DFT results

Ru4IrRhSi2 (P-4m2) (on the lattice of Fe4IrRhSi2) was studied in PBEsol, where its nearest-neighbor distance averaged over all atoms equals 2.478 Å and its mean Ru-site bond distance (CN = 8) equals 2.485 Å. intermetallic CoPt$_2$Ni$_5$ (I4/mmm, no. 139) (+1.5% strain along [001], no Poisson relaxation) was studied in PBEsol, where its nearest-neighbor distance averaged over all atoms equals 2.490 Å, its shortest Pt–neighbor distance in the first coordination shell equals 2.614 Å and its longest Pt–X distance (X = first-shell neighbor) equals 2.645 Å. TiPtAg2 (P21/m) (on the lattice of TiPtCo2) was studied in r2SCAN, where its nearest-neighbor distance averaged over all atoms equals 2.566 Å and its mean Ag-site bond distance (CN = 12) equals 2.657 Å. PtAg6 (I4/mmm) (on the lattice of NiAg6) was studied in PBEsol, where its nearest-neighbor distance averaged over all atoms equals 2.792 Å and its mean Pt-site bond distance (CN = 12) equals 2.793 Å. NiAs-type CrS (in the TiS lattice) was studied in r2SCAN, where its nearest-neighbor distance averaged over all atoms equals 2.476 Å and its mean Cr-site bond distance (CN = 6) equals 2.476 Å. Within PBEsol, IrCo12Ga3 (P4/mmm) is found to have a nearest-neighbor distance averaged over all atoms of 2.498 Å, a unit-cell parameter a of 3.542 Å and a mean Co-site bond distance (CN = 12) of 2.506 Å. Within r²SCAN+D3(BJ), TiBrI$_2$ (Ama2, no. 40) (+3% strain along [010], no Poisson relaxation) is found to have a nearest-neighbor distance averaged over all atoms of 2.690 Å, a shortest I–neighbor distance in the first coordination shell of 2.784 Å and a longest I–X distance (X = first-shell neighbor) of 2.797 Å. NiO (nickel oxide) (Cmce, no. 64) (in the CuO lattice) was studied in r2SCAN, where its nearest-neighbor distance averaged over all atoms equals 1.999 Å and its mean Ni-site bond distance (CN = 4) equals 2.023 Å. Ca$_3$Cu$_2$O$_5$ (calcium copper oxide) (Immm, no. 71) (ε$_{biax}$ = +1% in the (010) plane, all other strains zero) was studied in r2SCAN, where its nearest-neighbor distance averaged over all atoms equals 2.069 Å, its shortest O–neighbor distance in the first coordination shell equals 1.904 Å and its longest O–X distance (X = first-shell neighbor) equals 1.958 Å. AsAl3N3Sb (Cm) (on the lattice of InAl3N3Sb) was studied in r2SCAN, where its nearest-neighbor distance averaged over all atoms equals 1.973 Å and its mean As-site bond distance (CN = 3) equals 2.431 Å. Within PBEsol, TlBiSTe (R3m) (on the lattice of KBiSTe) is found to have a nearest-neighbor distance averaged over all atoms of 3.000 Å and a mean Tl-site bond distance (CN = 6) of 3.327 Å. Within r2SCAN, intermetallic NbIr$_2$Al$_5$ (I4/mmm, no. 139) (in the NbNi$_2$Al$_5$ lattice) is found to have a nearest-neighbor distance averaged over all atoms of 2.549 Å and a mean Ir-site bond distance (CN = 12) of 2.615 Å. HfZrTi$_2$Si$_8$ (hafnium zirconium titanium silicide) (Pm, no. 6) (ε$_{biax}$ = +1.6% in the (100) plane, all other strains zero) was studied in r2SCAN, where its nearest-neighbor distance averaged over all atoms equals 2.546 Å, its shortest Zr–neighbor distance in the first coordination shell equals 2.717 Å and its longest Zr–X distance (X = first-shell neighbor) equals 2.917 Å. Ru5Au (P4/mmm) (on the lattice of Pt5Au) was studied in r2SCAN, where its nearest-neighbor distance averaged over all atoms equals 2.686 Å and its mean Ru-site bond distance (CN = 12) equals 2.782 Å. Within HSE06+D3, Hf2TiS4Se2 (Cm) (+1% biaxial strain in the (001) plane, other dimensions held) is found to have a nearest-neighbor distance averaged over all atoms of 2.502 Å, a shortest Ti–neighbor distance in the first coordination shell of 2.437 Å and a longest Ti–X distance (X = first-shell neighbor) of 2.539 Å. Mg$_2$FeO$_4$ (magnesium iron oxide) (Cmmm, no. 65) (moments aligned ↑↑↓) was studied in PBEsol, where its nearest-neighbor distance averaged over all atoms equals 1.945 Å. Within r2SCAN, Sc$_2$Pt$_6$B (scandium platinum boride) (Fm$\bar{3}$m, no. 225) (in the Sc$_2$Ni$_6$B lattice) is found to have a nearest-neighbor distance averaged over all atoms of 2.100 Å and a mean distance between the Pt site and its first-shell neighbors of 1.941 Å. Within r²SCAN+D3(BJ), C14H4S12 (P-1) (+2.4% biaxial strain in the (010) plane, other dimensions held) is found to have a nearest-neighbor distance averaged over all atoms of 1.439 Å, a shortest H–neighbor distance in the first coordination shell of 1.085 Å and a longest H–X distance (X = first-shell neighbor) of 1.085 Å. Within r2SCAN, intermetallic Au$_3$Pd (I4/mmm, no. 139) (in the Au$_3$Cu lattice) is found to have a nearest-neighbor distance averaged over all atoms of 2.828 Å and a mean Pd-site bond distance (CN = 12) of 2.837 Å. Within PBEsol, CaCd$_2$S$_3$ (calcium cadmium sulfide) (C2/m, no. 12) (in the CaMg$_2$S$_3$ lattice) is found to have a nearest-neighbor distance averaged over all atoms of 2.638 Å and a mean Cd-site bond distance (CN = 6) of 2.647 Å. Within r2SCAN, Fe7Pd3 (P3m1) (on the lattice of Fe7Co3) is found to have a nearest-neighbor distance averaged over all atoms of 2.497 Å and a mean Pd-site bond distance (CN = 12) of 2.585 Å. Within r2SCAN, intermetallic V$_4$TaIr$_5$ (P4/mmm, no. 123) (in the V$_4$CrIr$_5$ lattice) is found to have a nearest-neighbor distance averaged over all atoms of 2.626 Å and a mean Ta-site bond distance (CN = 12) of 2.764 Å. GeSi9C2 (P3m1) (on the lattice of SnSi9C2) was studied in r²SCAN+rVV10, where its nearest-neighbor distance averaged over all atoms equals 2.195 Å and its mean Ge-site bond distance (CN = 4) equals 2.382 Å. InPbSb (indium lead antimonide) (P6$_3$mc, no. 186) (ε$_{biax}$ = +3% in the (0001) plane, all other strains zero) was studied in r2SCAN, where its nearest-neighbor distance averaged over all atoms equals 3.127 Å, its shortest Sb–neighbor distance in the first coordination shell equals 3.106 Å and its longest Sb–X distance (X = first-shell neighbor) equals 3.169 Å.